DFT results

We ran DFT (r2SCAN) on Cl on O's site in a stack of monoclinic HfO2(010) between W(110) electrodes with 5.6 more O per nm² (2.1 Å from the electrode's outer plane at interface 1, at a site bonded to 2 Hf + 2 W, 9.4×10¹³ per cm²) (remark: one site in one model; the defect moves or rebonds away from this site; includes another atom's leaving its site) and found that its number of Bader electrons that the electrode gains from the defect is 0.52, its length of the Cl atom's shortest bond, to W is 2.57 Å and its Bader charge of the Cl atom is -0.75 e.

We ran r2SCAN on r2SCAN+rVV10 geometries on a surface O atom (bonded to H and 5 Mg; donating an H bond to Br; 0.1 Å above the adsorbate-free surface's top heavy atom) beside reacted HBr (split into Br (on Mg) and H (on O)) on bare MgO(100) (coverage 0.71 per nm²) (remark: other products may be lower) and found that its Bader charge of O (ground state) is -1.58 e and its Bader charge of O (with the core hole, counting its charge) is -0.96 e.

When the O-centered Al₂O dangling bond near the monolayer WSe2–amorphous Al2O3 interface after H addition (1.5 Å into the a-Al2O3 from interface 1) is calculated with r2SCAN+rVV10 (remark: one site in one model; a lower structure may be missing; not checked against measurements), the binding energy (positive if bound) relative to a free H atom (Fermi level at the VBM of monolayer WSe2) is 3.44 eV, the binding energy (positive if bound) relative to a free H atom (Fermi level at mid-gap of monolayer WSe2) is 2.73 eV and the binding energy (positive if bound) relative to a free H atom (Fermi level at the CBM of monolayer WSe2) is 2.03 eV.

When the gas-phase reaction GeH3Me → GeH3 + Me is calculated with CCSD(T)//PBE0-D3(BJ), the bond dissociation enthalpy at 298 K is 327.4 kJ/mol.

When a freestanding 0.81-nm-thick (111)-oriented thin film of rhodium silicide (No. 198) (asymmetric slab of 12 atomic layers, Rh-terminated top surface cut 0.81 Å above the next Si layer, T = 300 K, transport along [10-1]) is calculated with RPBE on rescaled r2SCAN geometries (remark: not checked against measurements; very sensitive to the Fermi level), the ballistic conductance per width (Fermi level shifted by -0.2 eV) is 2.75 G₀/nm, the ballistic conductance per width (Fermi level shifted by -0.1 eV) is 3.61 G₀/nm, the ballistic conductance per width (Fermi level shifted by +0.1 eV) is 1.03 G₀/nm and the ballistic conductance per width (Fermi level shifted by +0.2 eV) is 0.150 G₀/nm.

When N on O's site in monoclinic HfO2 (P21/c) (on the O site with 3 Hf neighbours at a mean 2.08 Å, net spin 1 μB at charge +4 and 0 μB at charge +3, in a metastable form at charge +3) is calculated with hybrid DFT (HSE06) (remark: it has rearranged away from the named sites; one charge is never the lowest (negative U); other motions may carry the capture; such barriers missed their lab check, and real ones can be far lower), the Marcus capture barrier (electron capture at charge +4) is 0.73 eV.

We ran RPBE on an O dangling bond (backed by one Si) near the interface of SiO2 on Si0.75Ge0.25(001) strained to Si (5.3 Å into the amorphous SiO2 from interface 1, total charge 0, reaction: O-H + H′2 → O-H′ + HH′) (remark: one path at one site in one model; the products have a lower arrangement; the same calculation in HSE06 missed its lab check) and found that its energy of the final state relative to the neutral passivated site alone and H2 in the gas is 0.20 eV.

When a neutral Cr atom interacting with a neutral Sn atom in vacuum (ΔE = E_pair − ΣE_atom, lowest electronic state identified) is calculated with scalar-relativistic CCSD(T) (remark: not checked against measurements), the interaction energy (1.4 Å apart) is 30.47 eV, the interaction energy (1.5 Å apart) is 19.72 eV, the interaction energy (1.6 Å apart) is 12.62 eV, the interaction energy (1.8 Å apart) is 4.770 eV, the interaction energy (2 Å apart) is 1.304 eV and the interaction energy (2.2 Å apart) is -0.267 eV.

We ran rev-vdW-DF2//r2SCAN+rVV10 on the reaction MoCl5 → MoCl4* + Cl* at a full inhibitor layer of 1-hexyne (bound by BuCCH → C6H9* + ½ H2; 5.6 per nm²) on bare (100) face of TiN (1.78 nm² periodic slab model) (remark: not checked against measurements; the inhibitors move aside, over an unknown barrier; the top may be a constrained point on the way into the layer) and found that its transition-state energy (relative to the separated reactants) is 0.23 eV and its shift of the transition-state energy by the inhibitor (inhibited less uninhibited surface, each at its best site) is 5.06 eV.

We ran optB88-vdW//rev-vdW-DF2 on MoOBr3* dissociation to MoOBr2* + Br* at the (111) surface of molybdenum (remark: this method puts whole depositions too far uphill) and found that its reaction energy (each species adsorbed separately) is -1.73 eV.

When gaseous Fe(OH)2 (name: dihydroxoiron) is calculated with binary-encounter-Bethe (BEB) theory on Hartree-Fock orbitals with an ωB97M-V threshold (remark: not checked against measurements; Hartree-Fock's electronic state may differ from DFT's), the total electron-impact ionization cross section at 70 eV is 6.80 Å², the total electron-impact ionization cross section at 100 eV is 7.03 Å², the total electron-impact ionization cross section at 200 eV is 6.23 Å², the total electron-impact ionization cross section at 500 eV is 4.07 Å² and the total electron-impact ionization cross section at 1000 eV is 2.59 Å².

We ran r2SCAN+rVV10 on W(CO)6/Si(111):H, with each top-layer Si bonded to a single H (intact molecule, surface coverage 0.87 nm^-2) and found that its net Bader charge on the adsorbate is -0.03 e and its vacuum level shift on adsorption is -0.03 eV.

We ran r2SCAN on r2SCAN+rVV10 geometries on a Hf atom (bonded to 4 N, and to 2 Ir of the surface) of intact adsorbed Hf(NMe2)4 on clean Ir(111) (adsorbed at a surface density of 0.98 × 10¹⁴ per cm²) and found that its Bader charge of Hf (ground state) is 2.28 e, its Bader charge of Hf (with the core hole, counting its charge) is 2.18 e and its adsorbate's gain of Bader electrons with the core hole (which overstates the charge transfer) is 0.86.

We ran optB88-vdW//rev-vdW-DF2 on the bond scission of adsorbed CH2NH2 that gives CH2* and NH2* on the Al-terminated (110) surface of Al3Ta (remark: the same calculation in rev-vdW-DF2 missed its lab check) and found that its activation barrier from the adsorbed reactant is 1.49 eV.

We ran DD-PBE0 on HSE06 geometries on Cu incorporated on the Zr sublattice (CuZr) in monoclinic zirconium oxide (No. 14) (charge +1, spin 1, about C1 symmetry, nucleus: Zr with 7 O at 2.07 to 2.19 Å, 4.46 Å from the atom with the most spin) (remark: hardly checked against measurements for such a metal; a lower, rearranged state exists; the isotropic part is numerically unsure by about 3 MHz; the isotropic part lacks core polarization) and found that its isotropic ⁹¹Zr hyperfine coupling a is 6.38 MHz.

When the etch step (*Si)GeF3 + HF(g) → *SiH + GeF4(g) (HF breaking the last Ge-Si back bond; once the site has reacted with 2 HF) on Si0.5Ge0.5(100)(2×1) with one H per dimer atom (initial bond lengths at one Ge site: Ge–F 1.72, 1.74, 1.74 Å, Ge–Si 2.39 Å, cell area 1.22 nm²) is calculated with transition-state theory on rev-vdW-DF2//r2SCAN+rVV10 (remark: r2SCAN+rVV10 missed its lab check on barriers; a lower path may exist; one random arrangement of the alloy), the log10 of the rate of crossing the barrier in s⁻¹ (from the gas at 1 Torr, per free site, 25 °C) is -23.3, the log10 of the rate of crossing the barrier in s⁻¹ (from the gas at 1 Torr, per free site, 250 °C) is -12.2, the log10 of the rate of crossing the barrier in s⁻¹ (from the gas at 1 Torr, per free site, 600 °C) is -6.2, the log10 of the rate constant of crossing the barrier in s⁻¹ (from the adsorbed state, 25 °C) is -19.1, the log10 of the rate constant of crossing the barrier in s⁻¹ (from the adsorbed state, 250 °C) is -5.7 and the log10 of the rate constant of crossing the barrier in s⁻¹ (from the adsorbed state, 600 °C) is 1.4.

When an O atom (bonded to 3 Zn; 3.11 Å from the defect) at interstitial H (charge -1; as H on metal; nearest metals Zn at 1.7 Å, Ga at 1.7 Å, Ga at 3.1 Å, Ga at 3.4 Å and Zn at 3.5 Å) in amorphous In-Ga-Zn oxide (In:Ga:Zn = 2:2:1) is calculated with LAK on r2SCAN geometries (remark: such values missed their lab check; a learned potential made the glass; usually not the lowest form at this charge), the quadrupole coupling C_Q of ¹⁷O is 4.14 MHz.

We ran r2SCAN+rVV10 on polar orthorhombic ZrO2 (S.G. 29, Pca21), 1.56% O site vacancies, uncompensated (σ = 0, Zr32O63 cell, uniform +P → tetragonal → −P switching) and found that its mean travel of the anions relative to the cations is 0.595 Å and its effective charge of an anion over its travel is -1.97 e.

We ran scalar-relativistic MP2 on an isolated pair of neutral Ti and Sn atoms (lowest electronic state found, relative to the separate atoms) (remark: not checked against measurements) and found that its interaction energy (1.2 Å apart) is 71.35 eV, its interaction energy (1.3 Å apart) is 47.77 eV, its interaction energy (1.4 Å apart) is 31.88 eV, its interaction energy (1.5 Å apart) is 20.51 eV, its interaction energy (1.6 Å apart) is 13.41 eV and its interaction energy (1.8 Å apart) is 4.695 eV.

We ran HSE06 on r2SCAN geometries on an O atom (bonded to 1 In, 1 Ga and 1 Zn; to 2 In, 1 Ga and 1 Zn without the defect; 2.85 Å from the defect) at an O vacancy (charge 0; the missing O was bonded to 1 In, 2 Ga and 1 Zn; nearest metals In at 1.7 Å, Ga at 2.0 Å, Zn at 2.1 Å, Ga at 2.2 Å and In at 3.7 Å) in amorphous phase of In-Ga-Zn-O with 3:1:2 cation stoichiometry (remark: such values missed their lab check; a learned potential made the glass; it may ionize in a larger cell; the sign means little, as η is near 1) and found that its quadrupole coupling C_Q of ¹⁷O is 4.74 MHz.

When the jump of one solute Sb atom into a neighboring Cu vacancy in Cu (Fm-3m) (2.53 Å jump with fractional vector 0, 0.5, 0.5) is calculated with DFT (r2SCAN) (remark: not checked against measurements), the energy barrier is 0.52 eV.

We ran r2SCAN + Boltzmann transport on C40 VSi2(0001) with a flat, clean surface (smallest surface unit cell) (remark: this method missed its lab check on pure metals; a lower electronic state was found but not used) and found that its diffuseness 1 - p of electron scattering (share of drift momentum lost, 0 if specular) is 0.096, its added resistivity times thickness per surface of a thick film (averaged over current directions) is 2.41 μΩ cm nm, its added resistivity times thickness per surface of a thick film (current along the less resistive of two perpendicular surface axes) is 1.80 μΩ cm nm, its added resistivity times thickness per surface of a thick film (current along the more resistive of two perpendicular surface axes) is 3.03 μΩ cm nm, its diffuseness 1 - p of electron scattering (share of drift momentum lost, 0 if specular) (before relaxation) is 0.116 and its added resistivity times thickness per surface of a thick film (if it were fully diffuse) is 25.05 μΩ cm nm.

When the aqueous conversion of [V(OH)3(H2O)3] (octahedral, triplet) to [V(OH)3(H2O)2] (trigonal bipyramidal, triplet) (reaction balanced with liquid water) is calculated with ωB97M-V/SMD//B3LYP-D4 with no outer waters (remark: not checked against measurements), the standard Gibbs energy change at 25 °C is -17.1 kJ/mol.

When a monolayer of SnTe isostructural with SnS (under +1% biaxial strain, relaxed from a polar initial structure) is calculated with DFT (LDA) (remark: not checked against measurements), the valence band maximum relative to the vacuum above is -4.233 eV and the conduction band minimum relative to the vacuum above is -3.659 eV.

We ran RPBE//r2SCAN+rVV10 on the etch step (*O)SiF3 + HCl(g) → *OH + SiClF3(g) (HCl breaking the last Si-O back bond; once the site has reacted with 2 HF) on SiO2(101) (α-cristobalite, 4.9 F/nm²) (lateral cell size: 1.63 nm²) (remark: not checked against measurements) and found that its adsorption energy before reaction (negative if bound) is 0.08 eV, its reaction energy (from the separated reactants to the separated products) is 0.01 eV, its reaction energy (from the separated reactants to the separated products, at the best site found) is -0.08 eV, its reaction energy (from the separated reactants to the adsorbed products, before desorption) is 0.23 eV and its desorption energy of the gaseous product is -0.22 eV.

When the reaction SiH(CH3)3* → SiH(CH3)2* + CH3* on Ru(0001) precovered with 11.8 Si per nm² (1.02 nm² cell) is calculated with optB88-vdW//rev-vdW-DF2 (remark: the same calculation in rev-vdW-DF2 missed its lab check on clean surfaces' barriers; the barrier may be too high, as the path starts above the reactants' lowest state; counts from the reactant's rearranged layer; the top may be too high, as its layer is in a higher form than the reactant's), the energy of the transition state relative to the gas-phase reactant is 0.94 eV.

When the Ge primary knock-on atom (PKA) in germanium (No. 227) (single 13.1 eV recoil along [-1 -0.48 0.9] in a 144-atom cell at 0 K, 4-fold Ge coordination, launched 16° from the vector to a bonded neighbour, initial line of flight passing 0.7 Å from the Ge atom 2.4 Å ahead) is calculated with HSE06 on r2SCAN geometries (remark: not checked against measurements), the energy stored in the relaxed damage is 6.38 eV.

We ran r2SCAN on r2SCAN+rVV10 geometries on the reaction Ti-O + H2 → Ti-H + H-O of one molecule with one Ti-O bond in amorphous TiO2 (mean over 3 typical bonds) (remark: barely checked against measurements; a learned potential made the glass; probably about 0.2 eV too low, to judge by coupled cluster on molecules; the search is unsure in glasses with a metal; reducing the cations instead may be far more favourable; at some sites the attacked bond doesn't fully break; at some sites it includes a lasting rearrangement of the glass) and found that its transition-state energy (relative to the free gas and the empty glass) is 2.21 eV.

We ran a collision-limit estimate on ωB97M-V//PBE0-D3(BJ) on the gas-phase reaction In(OiPr) → In + OiPr (remark: not checked against measurements; spin-orbit coupling is treated only roughly) and found that its log10 of an upper bound on the high-pressure rate constant in s⁻¹ (200 °C) is -21.0, its log10 of an upper bound on the high-pressure rate constant in s⁻¹ (300 °C) is -14.5 and its log10 of an upper bound on the high-pressure rate constant in s⁻¹ (400 °C) is -10.0.

When w-Al0.75Sc0.25N:Y with Y at 8.33% of cation sites (no applied stress, one SQS realization with cell contents Al32Sc12Y4N48) is calculated with DFT (LDA) (remark: not checked against measurements), the lattice constant a is 3.266 Å and the lattice constant c is 4.963 Å.

We ran DFT (r2SCAN) on Sb incorporated on the Y sublattice (SbY) in cubic yttrium(III) oxide (No. 206) (defect charge -2, Y site with CN = 6, host d(Y–O) = 2.25–2.33 Å) and found that its Bader charge of O (one atom 3.4 Å from the defect's centre) is -1.42 e, its Bader charge of Y (mean over 3 atoms 3.6 Å from the defect's centre) is 2.19 e, its Bader charge of O (one atom 3.7 Å from the defect's centre) is -1.47 e, its Bader charge of Y (one atom 3.7 Å from the defect's centre) is 2.20 e, its Bader charge of O (one atom 3.9 Å from the defect's centre) is -1.47 e and its Bader charge of Y (one atom 4.1 Å from the defect's centre) is 2.20 e.

We ran PBEsol ΔSCF on r2SCAN+rVV10 geometries on a C atom (in C2H6AlO3; bonded to 3 H and Al) of the adsorbed product of the step O-AlMe2* + O3 → O-AlMe(CH2-OOOH)* (earlier: AlMe3 monomer binds at O-H and loses Me as CH4) on surface-hydroxylated (0001) α-Al2O3 (areal density of bridging OH = 15.3 nm⁻²) (adsorbed at a surface density of 0.73 × 10¹⁴ per cm²) (remark: its lab check passed, but had no case like this; the product may have lower forms) and found that its core-level C 1s binding energy (from the vacuum level of the adsorbate-free surface, calibrated to one measured line) is 287.54 eV.